First-principles data

Calculations on Y$_6$Te$_2$S in C2/m with MS0 (remark: doubtful: the cell's symmetry or starting geometry may have kept it from a lower structure) yield a density of states within about 0.2 eV of the Fermi energy of 1.046 states/eV per atom. Calculations on MnCuPt$_6$ in I4/mmm with PBEsol yield a mass density of 18.65 g/cc, a mean NN distance of 2.723 Å, a lattice parameter along the a axis of 5.475 Å, a cell parameter along the c axis of 7.659 Å and an average nearest-neighbor distance at the 12-coordinate Cu site of 2.728 Å.